First-principles data

crystal  space group  system  functional  remark  electron affinity [eV]  observed
(100)-oriented O6 Sn1 Sr2 Ti1 surface  I4/m, #87  11.3 Å thick film  PBE0  -  2.74  -
Cl1 Cr1 O1  -  Se replacing Cl (SeCl) in a sheet, 12.5% Se doping  PBE  doubtful  5.35  -
(110)-oriented rock-salt ScN surface  Fm3̄m, #225  9.6 Å thick film  PBEsol  -  3.03  -
2H β-GaSe  -  isolated sheet, layer count 4  PBE+D3(BJ)  -  4.05  GaSe (phase not stated): electron affinity 3.35 eV
ordered Mo₀.₅W₀.₅Te₂  -  isolated sheet  PBE  -  3.15  -
lonsdaleite (C)  P63/mmc  (10-11) surface, 4.8 Å film, hydrogen-capped  PBE  -  0.89  -
(112̄0)-oriented wurtzite AlN surface  -  9.4 Å thick film  PBE  -  2.70  AlN (P63mc): electron affinity 1.9 eV
(112̄0)-oriented Cd2 Hg1 Se1 Te2 surface  P3m1, #156  9.0 Å thick film  PBEsol  -  4.18  -
(010)-oriented Al1 As3 Ga2 surface  Imm2, #44  12.1 Å thick film  r2SCAN  -  4.19  -
(010)-oriented Ir1 O4 Ti1 surface  P2₁/c, #14  9.7 Å thick film  PBE+U  -  6.13  -
(100)-oriented O2 S1 Te1 Zr2 surface  P2₁, #4  5.8 Å thick film  LDA  -  4.34  -
In2GaAs3  I-4m2  (100) surface, 6.3 Å film  r2SCAN  -  4.59  -
(001)-oriented monoclinic GaAlO₃ surface  -  11.1 Å thick film  PBEsol  -  4.82  -
S2 Sn1  -  isolated sheet  PBE+D3  -  5.45  -
(001)-oriented B1 BaO surface  -  11.0 Å thick film  LDA  -  1.28  BaO (Fm-3m): electron affinity 0.57 eV
(112̄0)-oriented ordered HgS₀.₅Se₀.₅ surface  P3m1, #156  4.3 Å thick film  PBEsol  -  4.08  -
Li3As  Fm-3m  (110) surface, 15.2 Å film  HSE03  -  2.68  -
(001)-oriented rock-salt PbTe surface  Fm3̄m, #225  12.9 Å thick film  LDA  -  3.84  PbTe (Fm-3m): electron affinity 4.7 eV
ordered W₀.₅Mo₀.₅Se₂  C2/m, #12  isolated sheet, 1 layer thick  optB88-vdW  -  3.94  -
InGaS2  R3m  sheet, 1 layer  HSE06@PBE  doubtful  4.25  -
1T-SnSe₂  P3̄m1, #164  isolated sheet, layer count 3  PBE+D3  -  5.39  SnSe2 (P-3m1): electron affinity 5.18 eV (n-type)
(112̄0)-oriented Ge3 S1 Se1 Te1 surface  P3m1, #156  9.9 Å thick film  PBEsol  -  4.15  -
(112̄0)-oriented C1 Ge1 Pb2 surface  R3m, #160  4.1 Å thick film  PBEsol  -  4.00  -
ordered Bi₂S₁.₅Te₁.₅  C2/m, #12  isolated sheet, 1 layer thick  r2SCAN+D4  -  4.94  -